Crystal	Symmetry	Theory	Remark	ΔHf [eV per atom]
Zr2Pd3Si	R-3m	r2SCAN	-	-0.66
TaSb2	Immm	HSE06	-	0.50
GaBNSb	P3m1	r2SCAN	-	0.06
B7P4Sb3	#160	PBEsol+D3	doubtful: it includes the strain energy of another functional's geometry	0.03
AgPbBr3	Pm	PBEsol+D3(BJ)	doubtful: it includes the strain energy of another functional's geometry	-0.74
Nb4CN	#65	PET-OMAD-S (machine-learned potential)	-	-0.76
PdNiSi2	Cm	PBEsol	-	-0.41
ordered Zr0.25Ti0.75Si0.5Ge0.5	#6	SevenNet-0 (machine-learned potential)	-	-0.74